{"formula": "MgGa2Al2", "sg": "I4/mmm", "case": "neutral Al-on-Mg antisite, 45-atom cell", "xc": "HSE12s", "remark": "doubtful", "density of states within about 0.4 eV of the Fermi level [states/eV per atom]": 0.251}
{"formula": "Ag4 Ga4 S5 Se3", "sg": "P1", "xc": "PBEsol+D3", "remark": "doubtful: it includes the strain energy of another functional's geometry", "energy of mixing from AgGaS2 and AgGaSe2 in the Pna21 structure [meV/atom]": 3.152}
{"formula": "rubidium lithium indium chloride RbLi2InCl6", "sg": "R-3", "case": "neutral H_i defect, 30-atom supercell", "xc": "r²SCAN+D3(BJ)-ATM", "net spin moment of the cell [μB]": 1, "largest spin moment on one atom [μB]": 0.316}
{"formula": "In3Ga3S2Te4", "sg": "Cm", "case": "sheet, 2 layers", "xc": "rVV10", "hole mass (harmonic mean over directions) [m_e]": 1.206}
{"formula": "Sc-Cu-Al compound ScCu4Al", "sg": "F-43m", "case": "Si_Al defect, 1/4 substitution", "xc": "DFT-r2SCAN", "density of states within about 0.4 eV of the Fermi level [states/eV per atom]": 0.261}
{"formula": "barium vanadium oxide Ba2V5O9", "sg": "P4/mmm", "case": "P_O defect (site 4 of 4), 1/18 substitution", "xc": "DFT-HSE06", "substitution energy [eV]": 6.97}
{"formula": "Rh-Pd-Au compound RhPd3Au5", "sg": "Imm2", "xc": "MACE-MPA-0 (machine-learned potential)", "volume [Å³/atom]": 16.7}
{"formula": "Be2 S1 Se4 Zn3", "sg": "Cm", "xc": "DFT-r2SCAN", "formation energy [eV/atom]": -0.90}